DFT results

* Li2Pd3Cu2 [P-3m1]: r2SCAN meta-GGA magnetic moment per atom 0.00 μB per atom
* Na5Bi4 [I4/mmm]: r2SCAN+rVV10 optical transmission window width above the lowest-energy plasmon 0.00 eV, bandwidth of hyperbolic dispersion 0.24 eV, CIELAB chroma C*ab 2, lightness in CIE L*a*b* colour space 89, CIELAB red–green component -1, b* 1